Simulation summary

compound & system & theory & remark & result \\
\hline
gas-phase conversion of Ti(OH)2Br2 to Ti(OH)3Br via protonolysis by H2O with release of HBr & - & ωB97M-V//ωB97X-D3(BJ) & this method missed its lab check on activation energies & Δ‡H at 298 K (singlet PES, referenced to separated reactants) 20.4 kJ mol⁻¹ \\
bare W(110) & C atom (in C4H10O2P; bonded to 2 H and 2 C; one of 2 alike) of reacted BuPO3H2 (split into C4H10O2P (on W) and OH (on W)), coverage 0.67 per nm² & r²SCAN ΔSCF on r²SCAN+rVV10 geometries & not checked against measurements; other products may be lower & core-level C 1s binding-energy shift (relative to C bonded to 2 H and 2 C in gaseous BuPO3H2, a mean over 2 such atoms, after adding the adsorbate-free surface's work function) -1.28 eV; initial-state part of the C 1s shift (relative to C bonded to 2 H and 2 C in gaseous BuPO3H2, a mean over 2 such atoms, after adding the adsorbate-free surface's work function) 0.91 eV; final-state (screening) part of the C 1s shift (relative to C bonded to 2 H and 2 C in gaseous BuPO3H2, a mean over 2 such atoms, after adding the adsorbate-free surface's work function) -2.19 eV \\